First-principles data

- InTi₂N (P6₃/mmc): LAK (remark: doubtful: it includes the strain energy of another functional's geometry) heat of formation -1.07 eV atom⁻¹
- Al₂GaBN₄ (P3m1): PET-MAD-S 1.6 (machine-learned potential) heat of formation -1.07 eV atom⁻¹